Compound  Case  Functional  Remark  Result
gaseous SnCl2(OMe2)  name: dichloro(dimethyl ether)tin  ωB97M-V//ωB97X-D3(BJ)  not checked against measurements  VIE 9.26 eV; adiabatic ionization potential 8.73 eV; adiabatic electron affinity EA_ad (anion fragments into a weakly bound complex) 1.10 eV; VDE (anion optimizes to a loose complex of fragments) 1.94 eV
gaseous TiF3(NMe2)  name: (dimethylamido)trifluorotitanium  r2SCAN-D4//ωB97X-D3(BJ)  not checked against measurements  VIE 9.18 eV; adiabatic ionization potential 8.59 eV; EA_vert 0.20 eV; AEA 0.67 eV; vertical photodetachment energy of the anion 1.25 eV
gaseous SiCl2(OiPr)  name: dichloro(isopropoxo)silicon  ωB97M-V//ωB97X-D3(BJ)  not checked against measurements  VIE 8.30 eV; adiabatic ionization potential 6.94 eV; EA_vert 1.41 eV; AEA 2.70 eV; vertical photodetachment energy of the anion 3.59 eV
gaseous Ta(vinyl)F4  name: tetrafluoro(vinyl)tantalum  ωB97M-V//ωB97X-D3(BJ)  not checked against measurements  VIE 11.11 eV; adiabatic ionization potential 9.77 eV; EA_vert 0.62 eV; AEA 1.23 eV; vertical photodetachment energy of the anion 1.73 eV